When the copper-containing Σ = 13 (431)[-111] symmetrical tilt boundary in body-centred cubic Mo (boundary loaded with 0.99 solute atoms per nm²) is calculated with r2SCAN (remark: this method missed its lab check), the segregation energy from its most stable site in bulk Mo (negative if bound) (most stable site) is -0.73 eV.